In5GaAs2Sb4 (Pm), V_In (q = 0) defect (site 2 of 5), 24-atom cell; HSE06; density of states within about 0.4 eV of the Fermi level 0.360 states/eV per atom
Sc3Ni4Ge2Si2 (Immm), Cu_Ni defect, 25% Cu; optB88-vdW; density of states within about 0.4 eV of the Fermi level 0.511 states/eV per atom
Ti2PdIn (P4/mmm); WC; density of states within about 0.4 eV of the Fermi level 1.182 states/eV per atom
LaZnGa3 (I4mm), Ga_Zn (q = 0) defect, 25-atom cell; HSE06; density of states within about 0.4 eV of the Fermi level 0.223 states/eV per atom
LaRhGa6 (P4/mmm), Ar_i (q = 0) defect, 32-atom cell; r2SCAN+SOC; density of states within about 0.4 eV of the Fermi level 0.298 states/eV per atom
BaMg6Zn4 (P-6m2), Ba_i (q = 0) defect, 33-atom cell; PBEsol; density of states within about 0.4 eV of the Fermi level 0.403 states/eV per atom
V2MoCr (Fm-3m), Hf_Mo defect, 1 in 8; OFR2; density of states within about 0.4 eV of the Fermi level 1.101 states/eV per atom
MgYIr4 (F-43m), Y_Ir (q = 0) defect, 24-atom cell; HSE06; density of states within about 0.4 eV of the Fermi level 0.515 states/eV per atom
CrCo5As (P4/mmm), Cr_As (q = 0) defect, 28-atom cell; PBEsol; density of states within about 0.4 eV of the Fermi level 1.136 states/eV per atom; spin polarisation near the Fermi level -14.87 %; net spin moment of the cell 3.952 μB; largest spin moment on one atom 0.696 μB
SrCd2Ge2 (I4/mmm), Al_Ge defect, 1 in 10; r2SCAN; density of states within about 0.4 eV of the Fermi level 0.283 states/eV per atom
Zr4GaSnC2 (P-6m2), Zr_Ga (q = 0) defect, 32-atom cell; LDA; density of states within about 0.4 eV of the Fermi level 0.426 states/eV per atom
Sc6AlSn (P4/mmm), Cd_Sn defect, 1 in 4; r2SCAN+SOC; density of states within about 0.4 eV of the Fermi level 1.377 states/eV per atom
Hf6CN5 (Cmmm); WC; density of states within about 0.4 eV of the Fermi level 0.258 states/eV per atom
PdTe2 (P-3m1), Au_Pd defect, 1 in 9; AM05; density of states within about 0.4 eV of the Fermi level 0.493 states/eV per atom
Ni3CuAl4 (Pmmm), Ni_Cu (q = 0) defect, 32-atom cell; BEEF-vdW; density of states within about 0.4 eV of the Fermi level 0.352 states/eV per atom
ZrSnTe4 (Imma), neutral Sn-on-Te antisite (next to 1 Sn and 2 Zr), 24-atom cell; r2SCAN-L; density of states within about 0.4 eV of the Fermi level 0.397 states/eV per atom